InAl2GaBAs5 (Cm, no. 8), +3% (001) biaxial strain, out-of-plane dimension fixed / DFT (PBEsol) / lowest optical phonon frequency at Γ (imaginary shown as negative): 54.36 cm⁻¹
GaAlBP3 (P3m1, no. 156), pressure: 4 GPa / DFT (PBEsol) / lowest optical phonon frequency at Γ (imaginary shown as negative): 75.20 cm⁻¹ / Tr(κL)/3 at 300 K: 33.38 W/m-K / κph(300 K) perpendicular to the c axis: 38.16 W/m-K / κph ∥ c at 300 K: 23.80 W/m-K / directionally averaged lattice thermal conductivity at 300 K without isotope scattering: 34.51 W/m-K